Formula	System	Functional	Remark	net Mo atom uptake per ALD cycle at 200 °C [atoms/nm²]	net Mo atom uptake per ALD cycle at 300 °C [atoms/nm²]	net Mo atom uptake per ALD cycle at 400 °C [atoms/nm²]
AB-type thermal ALD of Mo on the Mo(110) surface (A = MoO₂(acac)2, B = CO)	doses: 10 Pa for 2 s then 100 Pa for 10 s, with 5 s purges, acac: acetylacetonate	a mean-field microkinetic model on rev-vdW-DF2 (worse than guessing on published processes)	this model missed its lab check; the model has no sink for the precursor's carbon, so any that stays limits growth; no growth of Mo, with solid C favoured; that may be false, as this functional puts deposition too far uphill	0.00	0.00	0.00